Relaxed structures from a DFT study of interstitial Ti in BiSbTe3 (P2/m)

They can include metastable forms and reference structures, such as a clean host or a free molecule. Learned potentials proposed many of the starting structures, and made any amorphous part.

A periodic cell (Bi10Sb10Te30Ti, charge +2, atomic moments summing to 1.5 μB), relaxed in r2SCAN+rVV10 with forces of up to 0.18 eV/Å left:
51
Lattice="-7.5259 8.6777 0.0044 5.0161 4.3389 10.3884 2.5098 8.6777 -10.3928" pbc="T T T"
Bi -2.499 13.014 -8.596
Sb 1.314 10.776 -8.387
Te 0.132 8.637 -6.665
Te -0.02 13.053 -6.718
Te -3.76 15.149 -6.669
Te 3.709 10.86 -6.587
Ti -2.525 13.107 -5.172
Te -1.198 6.567 -3.722
Te 2.356 8.779 -3.67
Te -1.286 10.94 -3.672
Te 2.42 13.049 -3.691
Te -1.276 15.198 -3.653
Te -5.008 13.072 -3.592
Bi 5.075 13.004 -2.074
Bi -2.587 8.67 -2.009
Sb 1.251 10.951 -1.958
Bi -2.603 17.406 -2.009
Sb 1.211 6.637 -1.926
Sb -6.3 10.777 -1.925
Sb 1.318 15.155 -1.927
Bi -2.526 13.08 -1.722
Te -0.002 0.062 0.037
Te -0.001 4.374 0.034
Te -3.761 6.576 -0.006
Te -0.019 8.695 0.027
Te 3.743 10.886 0.031
Te 3.799 15.155 -0.045
Te -0.065 17.361 -0.026
Te 3.727 6.596 0.11
Te -3.787 10.837 0.095
Te 0.049 13.065 0.102
Sb -1.257 6.63 2.008
Sb 6.214 10.791 1.99
Sb -1.301 15.269 2.026
Bi 2.439 4.393 2.091
Bi 2.421 8.737 2.126
Bi -4.952 8.753 2.083
Sb -1.225 10.955 2.105
Bi 2.577 13.039 2.079
Te 5.085 8.716 3.747
Te -2.438 13.064 3.742
Te 1.246 15.252 3.735
Te 1.164 6.542 3.824
Te -2.398 8.723 3.759
Te 1.216 10.931 3.845
Te 3.835 6.538 6.637
Te -3.741 10.811 6.611
Te -0.084 8.688 6.733
Te -0.132 13.02 6.712
Bi 2.582 8.699 8.374
Sb -1.296 10.788 8.363

A periodic cell (Bi10Sb10Te30Ti, atomic moments summing to 2.7 μB), relaxed in r2SCAN+rVV10 with forces of up to 0.10 eV/Å left:
51
Lattice="-7.5259 8.6777 0.0044 5.0161 4.3389 10.3884 2.5098 8.6777 -10.3928" pbc="T T T"
Sb 1.242 10.831 -8.428
Bi -2.503 13.053 -8.348
Te 0.089 8.659 -6.723
Te 0.103 12.985 -6.719
Te 3.694 10.853 -6.634
Te -3.811 15.168 -6.624
Te -1.142 6.534 -3.753
Te -1.216 10.824 -3.763
Te -1.27 15.084 -3.778
Te 2.433 8.678 -3.68
Te -5.128 13.044 -3.677
Te 2.431 13.016 -3.698
Bi -2.494 8.644 -2.06
Sb 1.256 10.805 -1.986
Bi -2.537 12.955 -2.033
Bi 5.025 13.067 -2.025
Sb 1.175 15.051 -2.024
Bi -2.481 17.266 -2.045
Sb 1.249 6.538 -1.93
Sb -6.355 10.948 -1.926
Te 3.762 15.179 -0.061
Te -0.008 0.021 0.012
Te -0.029 4.326 -0.04
Te -3.753 6.518 0.021
Te -0.015 8.698 0.004
Te 3.779 10.836 -0.03
Te 0.014 13.037 -0.019
Te -3.745 15.189 0.007
Te 0.004 17.314 0.024
Te -3.729 10.825 0.075
Sb -1.224 10.95 1.912
Bi 2.46 4.305 2.006
Sb -1.207 6.51 2.017
Bi 2.498 8.652 1.991
Sb 6.278 10.863 1.965
Bi 2.52 13.069 1.989
Sb -1.172 15.285 1.991
Bi -5.04 8.698 2.066
Te 5.108 8.67 3.662
Te -2.49 13.098 3.699
Te 1.212 6.506 3.754
Te -2.512 8.478 3.78
Te 1.412 10.861 3.811
Te 1.234 15.189 3.776
Ti -1.247 10.773 4.849
Te 3.813 6.548 6.642
Te -3.678 10.825 6.627
Te -0.143 8.817 6.689
Te -0.153 12.948 6.727
Bi 2.518 8.734 8.318
Sb -1.277 10.865 8.529

A periodic cell (Bi10Sb10Te30Ti, charge +2, atomic moments summing to 1.5 μB), relaxed in r2SCAN+rVV10 with forces of up to 0.11 eV/Å left:
51
Lattice="-7.5259 8.6777 0.0044 5.0161 4.3389 10.3884 2.5098 8.6777 -10.3928" pbc="T T T"
Sb 1.235 10.851 -8.384
Bi -2.469 13.098 -8.305
Te 0.079 8.675 -6.702
Te 0.121 13.037 -6.677
Te 3.693 10.852 -6.606
Te -3.796 15.216 -6.608
Te -1.146 6.498 -3.799
Te -1.177 10.818 -3.796
Te -1.206 15.149 -3.785
Te 2.468 8.67 -3.705
Te -5.096 12.991 -3.735
Te 2.43 13.024 -3.686
Bi -2.412 8.632 -2.056
Bi -2.509 12.935 -2.096
Sb 1.312 6.493 -2.027
Sb 1.294 10.803 -2.02
Sb -6.329 10.875 -2.014
Bi 5.008 13.08 -1.999
Sb 1.161 15.054 -1.978
Bi -2.48 17.264 -2.005
Te 0.035 8.637 -0.056
Te 0.023 13.027 -0.057
Te 0.004 0.039 0.036
Te 0.018 4.336 -0.006
Te -3.746 6.53 0.015
Te -3.744 10.821 -0.031
Te 3.784 10.844 -0.01
Te -3.74 15.159 -0.01
Te 3.776 15.211 -0.005
Te 0.018 17.341 0.037
Sb -1.238 10.826 1.851
Bi 2.49 4.266 2.028
Sb -1.155 6.461 1.98
Bi 2.558 8.615 1.985
Bi -5.071 8.722 2.049
Sb 6.273 10.889 1.996
Bi 2.517 13.101 1.989
Sb -1.124 15.317 1.954
Te -2.374 12.974 3.603
Te 1.251 6.477 3.744
Te -2.39 8.65 3.661
Te 5.137 8.668 3.665
Te 1.26 10.851 3.723
Te 1.241 15.223 3.763
Ti -1.248 10.841 5.186
Te 3.798 6.541 6.625
Te -3.741 10.84 6.653
Te -0.079 13.038 6.709
Te -0.092 8.721 6.771
Bi 2.566 8.748 8.351
Sb -1.237 10.86 8.519

A periodic cell (Bi10Sb10Te30Ti, charge +3, atomic moments summing to 0.8 μB), relaxed in r2SCAN+rVV10 with forces of up to 0.21 eV/Å left:
51
Lattice="-7.5259 8.6777 0.0044 5.0161 4.3389 10.3884 2.5098 8.6777 -10.3928" pbc="T T T"
Te 2.483 8.689 -10.373
Sb 1.215 10.828 -8.357
Bi -2.494 13.071 -8.293
Te 0.058 8.655 -6.693
Te 0.108 12.987 -6.676
Te 3.687 10.824 -6.615
Te -3.834 15.181 -6.613
Te -1.177 6.493 -3.795
Te -1.224 10.79 -3.785
Te -1.269 15.081 -3.785
Te 2.44 8.666 -3.714
Te -5.144 13.006 -3.699
Te 2.398 12.992 -3.696
Bi -2.536 12.906 -2.078
Sb 1.287 6.491 -2.01
Bi -2.441 8.609 -2.046
Sb 1.277 10.794 -2.015
Sb -6.392 10.892 -1.977
Bi 4.98 13.07 -2.024
Sb 1.12 15.049 -2.013
Bi -2.51 17.237 -2.018
Te -0.009 4.304 -0.034
Te -3.763 6.488 0.026
Te -0.018 8.651 0.003
Te -3.775 10.798 0.009
Te 3.753 10.821 -0.023
Te -0.003 13.023 -0.035
Te -3.767 15.17 -0.009
Te 3.758 15.157 -0.032
Te -0.016 17.29 0.055
Sb -1.251 10.849 1.839
Bi 2.443 4.24 2.008
Sb -1.155 6.464 2.002
Bi 2.548 8.581 1.975
Bi -5.117 8.686 2.012
Sb 6.243 10.862 1.998
Bi 2.523 13.102 1.957
Sb -1.118 15.304 1.967
Te -2.457 8.557 3.693
Te 5.116 8.655 3.668
Te -2.44 13 3.696
Te 1.233 6.452 3.757
Te 1.284 10.839 3.753
Te 1.229 15.194 3.779
Ti -1.26 10.824 4.93
Te 3.768 6.536 6.618
Te -0.155 8.766 6.722
Te -3.649 10.813 6.652
Te -0.149 12.919 6.742
Bi 2.507 8.742 8.307
Sb -1.271 10.872 8.584

A periodic cell (Bi20Sb20Te60Ti, charge -1, atomic moments summing to 1 μB), relaxed in r2SCAN+rVV10:
101
Lattice="10.0357 4.3389 -10.3972 -2.5098 13.0166 10.3928 12.5419 4.3389 10.384" pbc="T T T"
Te 7.594 4.304 -6.708
Te 11.209 6.476 -6.631
Te 13.871 6.503 -3.757
Te 9.975 4.318 -3.668
Te 6.329 6.482 -3.73
Te 9.951 8.656 -3.688
Bi 12.552 8.672 -2.051
Bi 5.016 4.297 -2.035
Sb 16.292 6.418 -1.95
Sb 8.772 6.465 -1.999
Sb 8.719 10.757 -1.961
Te 3.743 2.153 0.013
Te 7.499 4.333 0.005
Te 11.307 6.516 -0.009
Te 7.548 8.685 -0.023
Te 15.081 8.7 -0.043
Te 22.565 8.684 -0.002
Te 11.294 10.864 -0.042
Te 7.52 12.987 0.01
Te 3.738 6.473 0.057
Sb 13.872 6.61 1.925
Bi 2.485 4.329 2.04
Bi 9.946 4.362 2.017
Sb 6.252 6.492 2.035
Bi 10.044 8.685 2.015
Bi 17.574 8.675 1.999
Sb 21.341 10.813 2.001
Sb 6.302 10.855 1.998
Sb 13.815 10.861 1.953
Bi 10.037 13.018 2.022
Bi 17.559 13.02 2.024
Sb 6.299 15.176 1.978
Sb 13.815 15.173 1.985
Bi 10.018 17.345 2.017
Bi 2.484 8.671 2.08
Te 5.08 4.334 3.704
Te 16.25 6.524 3.743
Te 5.111 8.655 3.684
Te 12.637 8.704 3.652
Te 8.74 10.845 3.743
Te 16.248 10.826 3.721
Te 5.114 13.012 3.68
Te 12.615 12.996 3.671
Te 20.129 12.957 3.678
Te 8.717 15.162 3.75
Te 16.223 15.158 3.738
Te 12.605 17.338 3.682
Te 1.189 6.491 3.8
Te 8.725 6.536 3.751
Te 7.49 4.435 6.631
Te 3.821 6.526 6.616
Te 11.341 6.601 6.643
Te 3.782 15.195 6.634
Te -0.104 8.775 6.701
Te 7.466 8.758 6.709
Te 3.936 10.875 6.666
Te 11.361 10.901 6.674
Te 14.976 13.006 6.74
Te 18.832 15.081 6.672
Te 11.362 15.185 6.661
Te 14.99 17.318 6.712
Te 14.942 8.731 6.754
Te 7.496 13.048 6.755
Bi 10.019 4.395 8.299
Sb 6.296 6.5 8.311
Bi 2.562 8.714 8.337
Bi 2.555 13.024 8.326
Sb 13.729 6.593 8.425
Bi 10.029 8.732 8.37
Bi 10.058 13.031 8.399
Bi 17.539 12.963 8.408
Sb 13.791 15.166 8.424
Bi 17.581 17.297 8.35
Bi 10.052 17.364 8.359
Sb -1.255 10.88 8.497
Sb 6.295 10.861 8.45
Sb 13.763 10.899 8.488
Sb 6.333 15.165 8.501
Te 8.793 6.498 10.343
Te 12.603 17.437 10.341
Te 16.328 19.519 10.348
Te 12.538 8.649 10.385
Te 5.013 8.691 10.372
Te 1.257 10.848 10.392
Te 4.995 13.029 10.407
Te 8.748 15.199 10.423
Te 16.314 15.185 10.395
Te 8.819 10.868 10.455
Te 12.519 13.055 10.49
Sb 11.294 10.863 12.441
Sb 3.752 15.171 12.375
Bi 15.063 17.36 12.449
Bi 7.521 13.03 12.457
Sb 11.245 15.424 12.452
Te 10.032 17.512 14.086
Te 6.189 15.199 14.158
Te 9.965 12.726 14.303
Te 14.095 15.17 14.371
Ti 11.33 15.077 15.122
Te 8.913 15.173 16.981
Te 12.425 17.271 17.059

A periodic cell (Bi20Sb20Te60Ti, charge +4), relaxed in r2SCAN+rVV10:
101
Lattice="10.0357 4.3389 -10.3972 -2.5098 13.0166 10.3928 12.5419 4.3389 10.384" pbc="T T T"
Te 10.011 4.381 -10.322
Te 7.582 4.353 -6.649
Te 11.216 6.521 -6.585
Te 13.867 6.556 -3.78
Te 9.958 4.347 -3.722
Te 6.328 6.484 -3.747
Te 9.943 8.685 -3.663
Bi 5.003 4.306 -2.052
Sb 16.32 6.55 -2.075
Sb 8.767 6.495 -1.997
Bi 12.521 8.701 -2.01
Sb 8.677 10.746 -1.911
Te 3.749 2.151 0.011
Te 7.519 4.345 0.026
Te 3.757 6.5 0.034
Te 11.293 6.503 -0.006
Te 7.523 8.696 -0.029
Te 15.048 8.678 0.033
Te 11.277 10.872 0.009
Te 7.504 12.999 0.068
Te 11.303 15.191 0.064
Sb 13.892 6.641 1.902
Bi 2.513 4.284 2.038
Bi 9.944 4.325 2.001
Sb 6.27 6.461 2.043
Bi 2.492 8.565 2.013
Bi 10.046 8.675 2.014
Bi 17.566 8.723 2.049
Sb 13.802 10.881 1.999
Sb 6.25 10.822 2.071
Sb 21.329 10.84 2.077
Bi 10.011 12.995 2.106
Bi 17.565 13.069 2.067
Sb 6.274 15.182 2.066
Sb 13.809 15.193 2.076
Bi 10.015 17.353 2.098
Te 5.081 4.339 3.715
Te 16.248 6.556 3.74
Te 5.05 8.665 3.71
Te 12.629 8.692 3.665
Te 5.049 13.022 3.713
Te 12.612 13.024 3.728
Te 20.147 13.062 3.693
Te 12.613 17.37 3.73
Te 1.193 6.478 3.761
Te 8.725 6.504 3.754
Te 8.701 10.816 3.784
Te 16.242 10.889 3.752
Te 8.71 15.186 3.812
Te 16.256 15.229 3.762
Te 3.808 6.532 6.646
Te 11.335 6.539 6.635
Te 3.861 10.85 6.648
Te 11.356 10.847 6.591
Te 3.804 15.163 6.639
Te 11.348 15.201 6.583
Te 18.86 15.159 6.649
Te 7.485 4.368 6.692
Te 14.969 8.64 6.687
Te 7.46 8.692 6.686
Te 7.451 13.02 6.669
Te 14.988 13.011 6.654
Te 15.012 17.366 6.686
Te -0.132 8.825 6.767
Sb 13.786 10.855 8.31
Bi 10.047 13.034 8.302
Bi 17.546 12.985 8.343
Sb 6.253 15.196 8.328
Sb 13.783 15.197 8.324
Bi 10.046 17.395 8.293
Bi 10.028 4.471 8.413
Sb 13.715 6.516 8.399
Sb 6.262 6.58 8.353
Bi 2.594 8.709 8.405
Bi 10.03 8.745 8.366
Sb 6.292 10.878 8.402
Bi 2.559 12.962 8.391
Bi 17.543 17.251 8.436
Sb -1.271 10.826 8.748
Te 12.567 12.987 10.325
Te 8.757 15.197 10.335
Te 12.56 17.388 10.328
Te 8.776 6.538 10.37
Te 5.018 8.691 10.374
Te 12.541 8.682 10.399
Te 8.792 10.88 10.39
Te 5.012 13.022 10.397
Te 16.286 15.187 10.373
Te 16.311 19.536 10.412
Sb 11.319 15.225 12.036
Sb 11.384 10.781 12.321
Bi 7.455 13.093 12.394
Sb 3.732 15.175 12.389
Bi 15.053 17.469 12.359
Te 10.134 13.108 14.026
Te 10.156 17.232 14.028
Te 6.166 15.203 14.145
Te 13.634 15.197 14.081
Ti 11.222 15.153 15.552
Te 8.928 15.194 17.112
Te 12.431 17.258 17.146

A periodic cell (Bi20Sb20Te60Ti, charge +2, atomic moments summing to 1.5 μB), relaxed in r2SCAN+rVV10:
101
Lattice="10.0357 4.3389 -10.3972 -2.5098 13.0166 10.3928 12.5419 4.3389 10.384" pbc="T T T"
Te 7.611 4.37 -6.678
Te 11.232 6.533 -6.618
Te 6.348 6.507 -3.76
Te 13.885 6.539 -3.772
Te 9.989 4.352 -3.711
Te 9.965 8.69 -3.682
Bi 5.015 4.335 -2.066
Sb 8.783 6.51 -2.01
Sb 16.331 6.544 -2.041
Bi 12.553 8.708 -2.034
Sb 8.712 10.788 -1.939
Te 0.003 0.036 0.032
Te 3.771 2.164 -0.013
Te 7.531 4.35 -0.005
Te 3.771 6.497 0.002
Te 11.308 6.525 -0.009
Te 7.542 8.701 -0.023
Te 15.073 8.702 0.004
Te 11.298 10.879 -0.011
Te 7.528 13.022 0.029
Sb 13.894 6.631 1.901
Bi 2.511 4.325 2.023
Bi 9.964 4.345 1.977
Sb 6.283 6.495 2.02
Bi 2.507 8.625 1.997
Bi 10.052 8.696 2.018
Bi 17.584 8.721 2.03
Sb 6.284 10.848 2.036
Sb 13.822 10.89 1.989
Sb 21.349 10.861 2.022
Bi 17.579 13.053 2.036
Sb 6.306 15.21 2.029
Sb 13.825 15.202 2.02
Bi 10.031 13.022 2.057
Bi 10.034 17.374 2.052
Te 5.09 4.356 3.694
Te 8.726 6.526 3.741
Te 16.263 6.559 3.735
Te 5.085 8.677 3.691
Te 12.64 8.72 3.662
Te 16.255 10.886 3.745
Te 5.099 13.046 3.699
Te 12.626 13.044 3.698
Te 20.155 13.053 3.679
Te 16.251 15.215 3.741
Te 12.626 17.378 3.696
Te 1.204 6.512 3.754
Te 8.729 10.854 3.768
Te 8.732 15.207 3.779
Te 3.838 6.529 6.627
Te 11.358 6.556 6.619
Te 3.885 10.859 6.626
Te 11.374 10.871 6.609
Te 3.838 15.186 6.622
Te 11.375 15.21 6.614
Te 18.872 15.153 6.642
Te 7.494 4.364 6.68
Te 7.478 8.697 6.675
Te 14.983 8.678 6.676
Te -0.085 8.752 6.738
Te 7.478 13.032 6.681
Te 14.997 13.029 6.677
Te 15.011 17.367 6.689
Sb 6.289 6.566 8.341
Bi 2.546 12.993 8.342
Bi 10.064 13.041 8.329
Bi 10.065 17.393 8.328
Bi 10.073 4.436 8.363
Sb 13.742 6.558 8.409
Bi 2.594 8.717 8.375
Bi 10.05 8.737 8.355
Sb 6.296 10.88 8.396
Sb 13.797 10.875 8.363
Bi 17.566 13.003 8.359
Sb 6.27 15.205 8.358
Sb 13.808 15.201 8.36
Bi 17.583 17.304 8.378
Sb -1.251 10.839 8.586
Te 8.799 6.533 10.361
Te 5.035 8.701 10.362
Te 12.563 8.679 10.361
Te 1.271 10.865 10.408
Te 8.801 10.882 10.388
Te 5.022 13.032 10.374
Te 12.56 13.032 10.373
Te 8.797 15.206 10.386
Te 16.32 15.203 10.378
Te 12.566 17.386 10.386
Te 16.333 19.552 10.384
Sb 11.306 15.274 12.266
Sb 11.355 10.853 12.356
Bi 7.476 13.066 12.39
Sb 3.761 15.195 12.375
Bi 15.087 17.459 12.376
Te 10.095 17.426 14.045
Te 10.051 12.92 14.117
Te 6.192 15.211 14.134
Te 13.858 15.206 14.143
Ti 11.301 15.152 15.359
Te 8.901 15.195 17.047
Te 12.456 17.307 17.094

A periodic cell (Bi20Sb20Te60Ti, atomic moments summing to 1.5 μB), relaxed in r2SCAN+rVV10:
101
Lattice="10.0357 4.3389 -10.3972 -2.5098 13.0166 10.3928 12.5419 4.3389 10.384" pbc="T T T"
Te 10.021 4.335 -10.38
Te 7.586 4.33 -6.696
Te 11.2 6.484 -6.62
Te 13.861 6.499 -3.773
Te 9.968 4.327 -3.683
Te 6.322 6.485 -3.73
Te 9.945 8.664 -3.683
Bi 12.553 8.679 -2.055
Bi 5.008 4.326 -2.013
Sb 16.292 6.439 -1.987
Sb 8.766 6.485 -1.998
Sb 8.708 10.781 -1.949
Te 3.757 2.153 0.022
Te 7.521 4.343 0.022
Te 11.303 6.518 -0.008
Te 7.536 8.685 -0.004
Te 15.082 8.706 -0.04
Te 11.29 10.866 -0.037
Te 7.509 12.993 0.027
Te 3.742 6.466 0.069
Sb 13.877 6.625 1.908
Bi 9.985 4.344 2.027
Bi 10.035 8.684 2.011
Bi 17.569 8.689 2
Sb 6.283 10.846 2.02
Sb 21.338 10.812 1.999
Sb 13.813 10.867 1.96
Bi 10.022 13.007 2.025
Bi 17.545 13.02 2.019
Sb 6.293 15.186 1.998
Sb 13.8 15.165 1.979
Bi 10.009 17.348 2.025
Bi 2.486 4.316 2.055
Sb 6.268 6.488 2.062
Bi 2.478 8.646 2.061
Te 5.079 4.332 3.72
Te 16.256 6.546 3.732
Te 5.084 8.67 3.713
Te 12.637 8.709 3.653
Te 16.234 10.843 3.728
Te 5.082 13.03 3.689
Te 12.614 13.014 3.678
Te 20.119 12.965 3.671
Te 16.206 15.161 3.728
Te 12.606 17.349 3.685
Te 1.175 6.5 3.802
Te 8.731 6.551 3.761
Te 8.728 10.858 3.756
Te 8.714 15.177 3.758
Te 7.519 4.466 6.597
Te 3.822 6.51 6.599
Te 11.357 6.585 6.634
Te 3.893 10.863 6.637
Te 11.359 15.184 6.64
Te -0.111 8.735 6.692
Te 14.967 8.693 6.736
Te 7.485 8.751 6.684
Te 11.374 10.894 6.661
Te 7.478 13.043 6.732
Te 14.981 13.004 6.725
Te 18.823 15.074 6.685
Te 3.852 15.186 6.671
Te 14.995 17.308 6.692
Bi 10.012 4.425 8.302
Sb 6.302 6.511 8.28
Bi 2.569 8.704 8.34
Bi 10.05 17.368 8.349
Sb 13.733 6.564 8.425
Bi 10.038 8.738 8.372
Sb 6.29 10.87 8.417
Bi 2.538 12.998 8.354
Bi 10.054 13.041 8.396
Bi 17.538 12.968 8.422
Sb 13.787 15.17 8.391
Bi 17.563 17.285 8.364
Sb -1.272 10.848 8.505
Sb 13.759 10.89 8.465
Sb 6.281 15.191 8.456
Te 8.789 6.51 10.337
Te 12.614 17.485 10.284
Te 12.551 8.646 10.38
Te 5.007 8.693 10.359
Te 1.244 10.844 10.385
Te 8.791 10.867 10.423
Te 4.994 13.029 10.391
Te 16.3 15.181 10.4
Te 16.325 19.537 10.354
Te 12.526 13.037 10.454
Te 8.824 15.197 10.474
Sb 3.758 15.163 12.388
Bi 15.067 17.422 12.385
Sb 11.288 10.846 12.451
Bi 7.514 13.027 12.465
Sb 11.347 15.379 12.457
Te 10.079 17.501 14.102
Te 6.2 15.199 14.171
Te 13.909 15.225 14.241
Te 9.901 12.666 14.337
Ti 11.188 15.004 15.175
Te 8.879 15.16 17.004
Te 12.428 17.256 17.071

A periodic cell (Bi20Sb20Te60Ti, charge +1, atomic moments summing to 0.9 μB), relaxed in r2SCAN+rVV10:
101
Lattice="10.0357 4.3389 -10.3972 -2.5098 13.0166 10.3928 12.5419 4.3389 10.384" pbc="T T T"
Te 10.03 4.344 -10.378
Te 7.599 4.341 -6.694
Te 11.215 6.493 -6.621
Te 13.871 6.506 -3.785
Te 9.969 4.324 -3.698
Te 6.328 6.483 -3.743
Te 9.948 8.663 -3.687
Bi 12.552 8.682 -2.063
Bi 5.013 4.313 -2.042
Sb 8.771 6.482 -2.011
Sb 16.297 6.454 -2.008
Sb 8.697 10.755 -1.926
Te 3.774 2.155 0.017
Te 7.536 4.345 0.025
Te 11.307 6.517 -0.018
Te 7.536 8.681 -0.014
Te 15.08 8.699 -0.03
Te 11.293 10.865 -0.04
Te 7.512 12.994 0.023
Te 3.758 6.473 0.055
Sb 13.897 6.639 1.865
Bi 2.499 4.309 2.049
Bi 10.003 4.331 2
Bi 2.484 8.633 2.019
Bi 10.043 8.68 2.007
Bi 17.581 8.708 2.003
Sb 6.276 10.838 2.031
Sb 21.349 10.817 2
Sb 13.815 10.873 1.965
Bi 10.024 13.001 2.027
Bi 17.558 13.031 2.019
Sb 6.308 15.193 2.005
Sb 13.81 15.166 1.987
Bi 10.02 17.348 2.028
Sb 6.278 6.475 2.066
Te 12.646 8.705 3.641
Te 5.087 4.33 3.723
Te 8.747 6.535 3.749
Te 16.266 6.558 3.708
Te 5.077 8.672 3.706
Te 16.241 10.858 3.725
Te 5.08 13.035 3.681
Te 12.616 13.015 3.68
Te 20.131 12.978 3.67
Te 16.219 15.173 3.722
Te 12.615 17.35 3.686
Te 1.188 6.503 3.785
Te 8.728 10.85 3.755
Te 8.726 15.179 3.761
Te 7.531 4.453 6.594
Te 3.832 6.511 6.593
Te 11.38 6.583 6.619
Te 3.887 10.86 6.627
Te 11.38 10.886 6.64
Te 11.362 15.188 6.617
Te -0.098 8.739 6.713
Te 7.491 8.742 6.669
Te 14.979 8.683 6.714
Te 7.476 13.04 6.713
Te 14.982 13.003 6.7
Te 18.836 15.08 6.671
Te 3.848 15.18 6.655
Te 15 17.318 6.677
Bi 10.035 4.458 8.293
Sb 6.318 6.531 8.257
Bi 2.523 12.991 8.33
Bi 10.052 17.37 8.33
Sb 13.756 6.561 8.416
Bi 2.596 8.701 8.351
Bi 10.054 8.746 8.366
Sb 6.296 10.874 8.407
Sb 13.768 10.891 8.445
Bi 10.058 13.042 8.364
Bi 17.536 12.966 8.397
Sb 6.291 15.19 8.441
Sb 13.793 15.176 8.367
Bi 17.571 17.277 8.352
Sb -1.262 10.832 8.54
Te 8.8 6.513 10.329
Te 12.618 17.481 10.265
Te 5.019 8.692 10.353
Te 12.563 8.652 10.371
Te 1.253 10.845 10.385
Te 8.794 10.87 10.399
Te 5.006 13.025 10.393
Te 12.535 13.023 10.419
Te 8.819 15.193 10.433
Te 16.302 15.182 10.386
Te 16.334 19.539 10.362
Bi 15.09 17.47 12.335
Sb 11.318 10.833 12.431
Bi 7.483 13.046 12.421
Sb 3.763 15.165 12.387
Sb 11.388 15.353 12.468
Te 10.125 17.459 14.103
Te 6.206 15.202 14.155
Te 13.858 15.233 14.191
Te 9.908 12.676 14.291
Ti 11.18 14.933 15.225
Te 8.886 15.16 17.012
Te 12.434 17.26 17.078

A periodic cell (Bi20Sb20Te60Ti, charge +3, atomic moments summing to 0.8 μB), relaxed in r2SCAN+rVV10:
101
Lattice="10.0357 4.3389 -10.3972 -2.5098 13.0166 10.3928 12.5419 4.3389 10.384" pbc="T T T"
Te 10.011 4.38 -10.324
Te 7.585 4.357 -6.663
Te 11.216 6.523 -6.6
Te 6.331 6.48 -3.763
Te 13.873 6.544 -3.79
Te 9.962 4.34 -3.732
Te 9.946 8.675 -3.675
Bi 5.004 4.3 -2.071
Sb 16.325 6.544 -2.072
Sb 8.768 6.484 -2.009
Bi 12.534 8.693 -2.028
Sb 8.681 10.742 -1.92
Te 3.75 2.145 -0.004
Te 7.518 4.332 0.005
Te 3.761 6.485 0.009
Te 11.297 6.497 -0.02
Te 7.523 8.681 -0.032
Te 15.055 8.677 0.012
Te 11.28 10.863 -0.003
Te 11.305 15.189 0.049
Te 7.502 12.995 0.052
Sb 13.896 6.619 1.896
Bi 2.506 4.29 2.027
Bi 9.951 4.315 1.972
Sb 6.272 6.456 2.028
Bi 2.493 8.571 1.981
Bi 10.045 8.668 2.005
Bi 17.574 8.717 2.03
Sb 6.252 10.814 2.049
Sb 13.81 10.877 1.987
Sb 6.277 15.188 2.05
Sb 13.816 15.191 2.048
Sb 21.33 10.853 2.052
Bi 10.015 12.996 2.079
Bi 17.573 13.061 2.051
Bi 10.018 17.354 2.082
Te 5.082 4.337 3.705
Te 8.727 6.495 3.737
Te 16.253 6.547 3.725
Te 5.051 8.655 3.693
Te 12.633 8.685 3.653
Te 16.247 10.88 3.741
Te 5.058 13.014 3.701
Te 12.616 13.02 3.71
Te 20.144 13.069 3.694
Te 12.618 17.367 3.716
Te 1.196 6.485 3.753
Te 8.705 10.816 3.767
Te 8.711 15.185 3.796
Te 16.258 15.22 3.756
Te 3.816 6.528 6.638
Te 11.343 6.532 6.623
Te 3.86 10.838 6.634
Te 11.363 10.837 6.577
Te 14.992 13.003 6.642
Te 18.865 15.15 6.637
Te 3.809 15.157 6.616
Te 11.356 15.191 6.575
Te 7.49 4.364 6.685
Te 14.975 8.627 6.668
Te 7.462 8.684 6.672
Te 7.449 13.009 6.655
Te 15.008 17.36 6.672
Te -0.121 8.787 6.775
Sb 6.271 6.566 8.346
Bi 10.038 8.731 8.349
Sb 13.791 10.844 8.31
Bi 10.05 13.021 8.289
Bi 17.547 12.98 8.334
Sb 6.252 15.187 8.324
Sb 13.789 15.187 8.321
Bi 10.052 17.382 8.291
Bi 10.047 4.45 8.4
Sb 13.719 6.531 8.409
Bi 2.593 8.707 8.404
Sb 6.289 10.87 8.388
Bi 2.558 12.965 8.371
Bi 17.546 17.259 8.402
Sb -1.283 10.82 8.702
Te 12.566 12.977 10.301
Te 8.761 15.186 10.319
Te 12.564 17.38 10.32
Te 8.781 6.536 10.367
Te 5.023 8.688 10.37
Te 12.543 8.678 10.379
Te 8.792 10.875 10.379
Te 5.014 13.019 10.382
Te 16.289 15.176 10.369
Te 16.318 19.536 10.388
Sb 11.317 15.216 12.062
Sb 11.367 10.819 12.343
Bi 7.469 13.073 12.395
Sb 3.742 15.17 12.381
Bi 15.061 17.451 12.356
Te 10.121 13.082 14.005
Te 13.676 15.19 14.045
Te 10.149 17.249 13.991
Te 6.172 15.201 14.135
Ti 11.271 15.177 15.567
Te 8.891 15.182 17.11
Te 12.444 17.282 17.141
